Calculated properties

Task: estimate the r2SCAN+rVV10 result for glassy Si₀.₆₇B₀.₂₈P₀.₀₅O₁.₈₉ (remark: a learned potential made the glass).
Answer: harmonic vibrational heat capacity per unit mass at 100 K 0.278 J g⁻¹ K⁻¹, harmonic vibrational heat capacity per unit mass at 150 K 0.427 J g⁻¹ K⁻¹, harmonic vibrational heat capacity per unit mass at 200 K 0.556 J g⁻¹ K⁻¹, harmonic vibrational heat capacity per unit mass at 250 K 0.667 J g⁻¹ K⁻¹, harmonic vibrational heat capacity per unit mass at 300 K 0.762 J g⁻¹ K⁻¹ and harmonic vibrational heat capacity per unit mass at 400 K 0.912 J g⁻¹ K⁻¹

Q: What does r²SCAN give for a-Ca₀.₆₈Zr₀.₂B₀.₀₇P₀.₀₅ (remark: a learned potential made the glass; the alloy has partly unmixed)?
A: The mass density (ρ) is 2.28 g/cm3.

Q: What does HSE give for carbon on the aluminum site in glassy O-La-Al (20 at.% La and 20 at.% Al, balance O) (site-to-site average) (remark: this method missed its lab check; a learned potential made the glass)?
A: The ε_vert(0→+1) − E_VBM is 2.01 eV, the 0 → +1 charge transition level below the conduction band bottom, atoms fixed in the relaxed structure of charge state 0 is 3.26 eV, the ε_vert(-1→0) − E_VBM is 0.34 eV and the -1 → 0 charge transition level below the conduction band bottom, atoms fixed in the relaxed structure of charge state -1 is 4.92 eV.

Q: What does HSE give for glassy silicon tantalum aluminum oxynitride (Ta/(Si+Ta+Al) = 0.28, Al/(Si+Ta+Al) = 0.13, N/(N+O) = 0.24) (remark: a learned potential made the glass)?
A: The calculated band gap including tail states is 3.578 eV.

Q: What does r2SCAN+rVV10 give for amorphous Al52Si48 oxide (remark: a learned potential made the glass; this method failed its lab check; its conductivities tend to be low)?
A: The Allen–Feldman κ at 100 K is 0.470 W m⁻¹ K⁻¹, the Allen–Feldman κ at 150 K is 0.688 W m⁻¹ K⁻¹, the Allen–Feldman κ at 200 K is 0.847 W m⁻¹ K⁻¹, the Allen–Feldman κ at 250 K is 0.964 W m⁻¹ K⁻¹, the Allen–Feldman κ at 400 K is 1.17 W m⁻¹ K⁻¹ and the Allen–Feldman κ at 500 K is 1.24 W m⁻¹ K⁻¹.

Task: estimate the HSE result for selenium on the nitrogen site in glassy SiN (atomic ratio Si:N = 42.9:57.1) (site-to-site average) (remark: this method failed its lab check in oxides; a learned potential made the glass; only 3 of 6 sites gave a value).
Answer: defect U_eff, charge state 0 -0.39 eV

Task: estimate the r²SCAN result for glassy Ta₀.₅N₀.₂₈B₀.₂₂ (remark: a learned potential made the glass).
Answer: KG electrical resistivity at 300 K 271 μΩ-cm

Q: What does r2SCAN+rVV10 give for glassy aluminum silicon oxynitride (Si/(Al+Si) = 0.5, N/(N+O) = 0.08) (remark: a learned potential made the glass)?
A: The average Z*(Al) is 2.75 e, the average Z*(N) is -2.02 e, the average Z*(O) is -1.74 e and the average Z*(Si) is 3.19 e.